Computed values

Na2MgSiO4 [Pc]; r2SCAN; hole self-trapping energy 0.83 eV; depth of the self-trapped hole's level 2.15 eV
Cs4NiPtAs4 [Pnnm]; r2SCAN; shear modulus 10 GPa; Young's modulus 25 GPa
YNi2(10-11) surface [P6/mmm]; r2SCAN; adsorption energy of whole CH4 in r2SCAN -0.19 eV
Ba2TiSnO6 [Fm-3m]; HSE06; net magnetic moment 0.0 μB/atom
ScTi3Sn7SbO16 [P21]; r2SCAN; formation energy -2.2 eV/atom
Cu23ZnAs7PoS32 [Cm]; r2SCANh (remark: with spin-orbit coupling); energy above competing phases 28 meV/atom
Lu2YN3 [Immm], neutral N vacancy, N-rich; r2SCAN; formation energy 3.1 eV
Na2Ba4C12H7 [P-3m1]; r2SCAN+rVV10; volume 14 Å³/atom
MnN [I4/mmm]; r2SCAN; volume 11 Å³/atom
TiNbIr2B5(10-12) surface [P-3m1]; r2SCAN; surface energy 2.6 J/m2
La3SbTe2 [P-3m1]; r2SCAN+rVV10; surface energy of the lowest termination of the easiest face 0.63 J/m²; work function of the lowest termination of the easiest face 2.96 eV
CaRh2ZnP [P4/nmm]; r2SCAN; density 6.91 g/cm³; energy above competing phases -9 meV/atom; cohesive energy 4.44 eV/atom; states at Fermi level 0.41 per eV per atom
CsCuNpS3 [Cmcm]; r2SCAN (remark: the magnetic order is undecided); net magnetic moment 0.5 μB/atom
NdYAl2O6 [P21/m]; r2SCAN; volume 10 Å³/atom
Cd2InO2(BO3) [Pbam]; HSE06; computed band gap 2.9 eV
Hg3Cd4O6(OH)Cl [P21/c], (001) surface; band alignment in G0W0 (on r2SCAN's bands) (remark: the crystal distorts in a learned potential); ionisation energy by G0W0 7.46 eV; electron affinity by G0W0 at the most stable face 5.05 eV
KLiAgSbS4 [I-4]; an optimally tuned hybrid (PBE-based, with a spin-orbit correction); computed excess of the least direct gap over the band gap, by the optimally tuned hybrid 0.11 eV
BeGa2SiAs4(211) surface [I-4]; r2SCAN; surface energy 0.9 J/m2
Li2W5S12(102) surface [P2]; r2SCAN+rVV10; surface energy 0.8 J/m2
Zn3Te2Se [Cc]; r2SCAN+rVV10; net magnetic moment 0.0 μB/atom
Ba3ZnO [I4/mcm]; r2SCAN; density 5.11 g/cm³; energy above competing phases 31 meV/atom; cohesive energy 3.25 eV/atom; states at Fermi level 0.61 per eV per atom
TiSi [Pnma]; r2SCAN; density 4.28 g/cm³; energy above competing phases 6 meV/atom; cohesive energy 5.47 eV/atom; states at Fermi level 0.31 per eV per atom; vs experiment: TiSi (orthorhombic, Pnma): density 4.24 g/cm³
Hf3Au4Sn4 [I-42m]; r2SCAN; shear modulus 44 GPa; Young's modulus 115 GPa
ZnSc3GaAl2O10 [P2/m]; r2SCAN; shear modulus 86 GPa; Young's modulus 224 GPa